Formula, Space group, System, Functional, Result
tetragonal Al3 Nb1, "I4/mmm, No. 139", "vacancies created by randomly removing Nb atoms, D022 structure, 6.2 per 100 lattice sites, or 25% of the Nb sites", PBEsol, crystal density 4.03 g/cm3; volume dilatation referred to a perfect lattice of as many sites (uncertain by no less than 0.5 percentage points) -1.0 %
ferroelectric Pca21-phase HfO2 with uncompensated V_O (3.12% of O sites), -, "(001) film at 0% biaxial strain, Hf32O62 cell", r2SCAN+rVV10, crystal density 10.558 g/cm3; effective IR-active phonon frequency 315 cm-1